Calculated properties

1. vapor-phase SiHCl insertion into a bond of MoO2Cl2 producing MoO2(SiHCl2)Cl: r2SCAN-D4//ωB97X-D3(BJ) (remark: the same calculation in ωB97M-V missed its lab check on transition metals' reaction enthalpies; a species has a lower, rearranged form) ΔH_rxn at 298 K -173.5 kJ mol⁻¹
2. gas-phase ligand exchange Mo((CH3)3CN)2(N(CH3)2)2 + SiH2Cl2 → MoH((CH3)3CN)2(N(CH3)2) + SiHCl2N(CH3)2: PBE0-D3(BJ)//ωB97X-D3(BJ) (remark: not checked against measurements) ΔH_rxn at 298 K -17.7 kJ mol⁻¹
3. exchange reaction GaH2F(g) + AlH3(g) → GaH3(g) + AlH2F(g): ωB97M-V//ωB97X-D3(BJ) (remark: not checked against measurements) ΔH_rxn at 298 K -87.2 kJ mol⁻¹, ΔGr at 1 bar and 100 °C -86.8 kJ mol⁻¹, ΔGr at 1 bar and 200 °C -86.6 kJ mol⁻¹, ΔGr at 1 bar and 300 °C -86.5 kJ mol⁻¹, ΔGr at 1 bar and 400 °C -86.3 kJ mol⁻¹
4. the gas-phase protolysis Sn(CH3O)Cl + CH3OH → Sn(CH3O)2 + HCl: CCSD(T)//ωB97X-D3(BJ) ΔH_rxn at 298 K 61.6 kJ mol⁻¹
5. the gas-phase protolysis Cu(iPr-amd) + CH3CH(CH3)OH → Cu(CH3CH(CH3)O) + HiPr-amd, HiPr-amd: N,N'-diisopropylacetamidine, iPr-amd: N,N'-diisopropylacetamidinate: PW6B95-D3(BJ)//ωB97X-D3(BJ) (remark: the same calculation in ωB97M-V missed its lab check on transition metals' reaction enthalpies) ΔH_rxn at 298 K 49.5 kJ mol⁻¹
6. Al(CH3)3 + CH3CH2OH → Al(CH3CH2O)(CH3)2 + CH4 (gas-phase protonolysis): CCSD(T)//ωB97X-D3(BJ) ΔH_rxn at 298 K -148.6 kJ mol⁻¹
7. SiHCl2N(CH3)2 + HCl → SiCl3N(CH3)2 + H2 (gas-phase protonolysis): PBE0-D3(BJ)//ωB97X-D3(BJ) ΔH_rxn at 298 K -79.6 kJ mol⁻¹
8. gas-phase insertion Si(CH3)3(N(CH3)2) + GeH2 → CH3GeH2Si(CH3)2N(CH3)CH3: r2SCAN-D4//ωB97X-D3(BJ) ΔH_rxn at 298 K -167.7 kJ mol⁻¹
9. In(CH3)(NH2)2 + NH3 → In(NH2)3 + CH4 (gas-phase protonolysis): ωB97M-V//ωB97X-D3(BJ) ΔH_rxn at 298 K -21.0 kJ mol⁻¹, ΔGr at 1 bar and 100 °C -11.5 kJ mol⁻¹, ΔGr at 1 bar and 200 °C -9.4 kJ mol⁻¹, ΔGr at 1 bar and 300 °C -7.5 kJ mol⁻¹, ΔGr at 1 bar and 400 °C -5.6 kJ mol⁻¹
10. TaH(CH3O)4 + H2 → TaH2(CH3O)3 + CH3OH (gas-phase protonolysis): PW6B95-D3(BJ)//ωB97X-D3(BJ) (remark: the same calculation in ωB97M-V missed its lab check on transition metals' reaction enthalpies) ΔH_rxn at 298 K 141.5 kJ mol⁻¹
11. exchange reaction ScBr3(g) + BCl3(g) → ScBr2Cl(g) + BBrCl2(g): CCSD(T)//ωB97X-D3(BJ) (remark: not checked against measurements) ΔH_rxn at 298 K 11.6 kJ mol⁻¹
12. the gas-phase oxidative addition Pt(PF3)3 + CH4 → PtH(CH3)(PF3)3: PW6B95-D3(BJ)//ωB97X-D3(BJ) (remark: the same calculation in ωB97M-V missed its lab check on transition metals' reaction enthalpies; the path may end in a higher isomer of the product) ΔH_rxn at 298 K 88.2 kJ mol⁻¹
13. gas-phase abstraction pathway from AlH(CH3)2 + Br to AlH(CH2)(CH3) + HBr: PW6B95-D3(BJ)//ωB97X-D3(BJ) ΔH_rxn at 298 K 47.2 kJ mol⁻¹
14. gas-phase protolysis Hf(N(CH3)2)3Cp + HCOOH → Hf(N(CH3)2)3(HCOO) + CpH: r2SCAN-D4//ωB97X-D3(BJ) (remark: the same calculation in ωB97M-V missed its lab check on transition metals' reaction enthalpies) ΔH_rxn at 298 K -31.7 kJ mol⁻¹
15. Pt(CH3)2 + HF → PtH(CH3)2F (gas phase, oxidative addition): CCSD(T)//ωB97X-D3(BJ) (remark: the same calculation in ωB97M-V missed its lab check on transition metals' reaction enthalpies) ΔH_rxn at 298 K -22.8 kJ mol⁻¹
16. exchange reaction TaF5(g) + Ga(CH3)3(g) → Ta(CH3)F4(g) + Ga(CH3)2F(g): ωB97M-V//ωB97X-D3(BJ) (remark: not checked against measurements) ΔH_rxn at 298 K 34.0 kJ mol⁻¹, ΔGr at 1 bar and 100 °C 26.2 kJ mol⁻¹, ΔGr at 1 bar and 200 °C 24.1 kJ mol⁻¹, ΔGr at 1 bar and 300 °C 21.9 kJ mol⁻¹, ΔGr at 1 bar and 400 °C 19.8 kJ mol⁻¹
17. the gas-phase protolysis Hf(NH2)Cl3 + NH3 → Hf(NH2)2Cl2 + HCl: PBE0-D3(BJ)//ωB97X-D3(BJ) (remark: the same calculation in ωB97M-V missed its lab check on transition metals' reaction enthalpies) ΔH_rxn at 298 K 85.5 kJ mol⁻¹
18. the gas-phase ligand exchange Sn(CH3)4 + SiH3N(CH3)2 → Sn(N(CH3)2)(CH3)3 + SiH3CH3: r2SCAN-D4//ωB97X-D3(BJ) (remark: not checked against measurements) ΔH_rxn at 298 K 27.4 kJ mol⁻¹
19. IrH(PF3)3 + N2H4 → IrH(NH2)2(PF3)3 (gas phase, oxidative addition): r2SCAN-D4//ωB97X-D3(BJ) (remark: the same calculation in ωB97M-V missed its lab check on transition metals' reaction enthalpies; a species has a lower, rearranged form; strong spin-orbit coupling is left out; a species is a high-lying triplet, not what would really form) ΔH_rxn at 298 K 70.3 kJ mol⁻¹
20. the gas-phase ligand exchange HfI4 + Al(N(CH3)2)3 → Hf(N(CH3)2)I3 + Al(N(CH3)2)2I: PBE0-D3(BJ)//ωB97X-D3(BJ) (remark: not checked against measurements) ΔH_rxn at 298 K -29.7 kJ mol⁻¹
21. abstraction reaction GeH4 + NH2 → GeH3 + NH3 in the gas phase: PW6B95-D3(BJ)//ωB97X-D3(BJ) ΔH_rxn at 298 K -89.4 kJ mol⁻¹
22. exchange reaction MoBr4(g) + Al(CH3)3(g) → Mo(CH3)Br3(g) + Al(CH3)2Br(g): r2SCAN-D4//ωB97X-D3(BJ) (remark: not checked against measurements) ΔH_rxn at 298 K -47.2 kJ mol⁻¹
23. the gas-phase insertion TiBr4 + GeH2 → Ti(GeH2Br)Br3: PW6B95-D3(BJ)//ωB97X-D3(BJ) (remark: the same calculation in ωB97M-V missed its lab check on transition metals' reaction enthalpies; the bond is only partly broken in the product) ΔH_rxn at 298 K -111.5 kJ mol⁻¹
24. RhH(CO)3 + Si2H6 → RhH(SiH3)2(CO)3 (gas phase, oxidative addition): PW6B95-D3(BJ)//ωB97X-D3(BJ) (remark: the same calculation in ωB97M-V missed its lab check on transition metals' reaction enthalpies) ΔH_rxn at 298 K -88.1 kJ mol⁻¹
25. the gas-phase abstraction SnCl4 + SiCl3 → SnCl3 + SiCl4: ωB97M-V//ωB97X-D3(BJ) ΔH_rxn at 298 K -117.4 kJ mol⁻¹, ΔGr at 1 bar and 100 °C -116.0 kJ mol⁻¹, ΔGr at 1 bar and 200 °C -115.7 kJ mol⁻¹, ΔGr at 1 bar and 300 °C -115.5 kJ mol⁻¹, ΔGr at 1 bar and 400 °C -115.2 kJ mol⁻¹
26. Ga(CH3O)F2 + CH3OH → Ga(CH3O)2F + HF (gas-phase protonolysis): PW6B95-D3(BJ)//ωB97X-D3(BJ) ΔH_rxn at 298 K 24.5 kJ mol⁻¹
27. gas-phase abstraction pathway from IrH(CO)4 + O to Ir(CO)4 + OH: ωB97M-V//ωB97X-D3(BJ) (remark: this method missed its lab check on transition metals' reaction enthalpies; strong spin-orbit coupling is left out) ΔH_rxn at 298 K -117.1 kJ mol⁻¹, ΔGr at 1 bar and 100 °C -125.3 kJ mol⁻¹, ΔGr at 1 bar and 200 °C -127.4 kJ mol⁻¹, ΔGr at 1 bar and 300 °C -129.5 kJ mol⁻¹, ΔGr at 1 bar and 400 °C -131.5 kJ mol⁻¹
28. abstraction reaction VCl4 + SiCl3 → VCl3 + SiCl4 in the gas phase: PBE0-D3(BJ)//ωB97X-D3(BJ) (remark: the same calculation in ωB97M-V missed its lab check on transition metals' reaction enthalpies) ΔH_rxn at 298 K -158.2 kJ mol⁻¹
29. RuF5 + HBr → RuBrF4 + HF (gas-phase protonolysis): ωB97M-V//ωB97X-D3(BJ) (remark: this method missed its lab check on transition metals' reaction enthalpies) ΔH_rxn at 298 K -81.8 kJ mol⁻¹, ΔGr at 1 bar and 100 °C -80.0 kJ mol⁻¹, ΔGr at 1 bar and 200 °C -79.5 kJ mol⁻¹, ΔGr at 1 bar and 300 °C -79.0 kJ mol⁻¹, ΔGr at 1 bar and 400 °C -78.6 kJ mol⁻¹
30. abstraction reaction Ta(CH3O)5 + CH3 → Ta(CH3O)4(HCHO) + CH4 in the gas phase: ωB97M-V//ωB97X-D3(BJ) (remark: this method missed its lab check on transition metals' reaction enthalpies) ΔH_rxn at 298 K -48.0 kJ mol⁻¹, ΔGr at 1 bar and 100 °C -47.4 kJ mol⁻¹, ΔGr at 1 bar and 200 °C -47.1 kJ mol⁻¹, ΔGr at 1 bar and 300 °C -46.8 kJ mol⁻¹, ΔGr at 1 bar and 400 °C -46.4 kJ mol⁻¹
31. gas-phase abstraction Ni(N,N,N',N'-tetramethylethylenediamine)Cl2 + O → Ni(CH3N(CH2)CH2CH2N(CH3)CH3)Cl2 + OH, tmeda: tetramethylethylenediamine: ωB97M-V//ωB97X-D3(BJ) (remark: this method missed its lab check on transition metals' reaction enthalpies; spin-contaminated) ΔH_rxn at 298 K -74.5 kJ mol⁻¹, ΔGr at 1 bar and 100 °C -83.1 kJ mol⁻¹, ΔGr at 1 bar and 200 °C -85.4 kJ mol⁻¹, ΔGr at 1 bar and 300 °C -87.7 kJ mol⁻¹, ΔGr at 1 bar and 400 °C -90.1 kJ mol⁻¹
32. protolysis reaction Co(CH2CHCH2)(CO)3(g) + CH3CH(CH3)OH(g) → Co(CH3CH(CH3)O)(CO)3(g) + CH3CHCH2(g): PBE0-D3(BJ)//ωB97X-D3(BJ) (remark: the same calculation in ωB97M-V missed its lab check on transition metals' reaction enthalpies) ΔH_rxn at 298 K 33.0 kJ mol⁻¹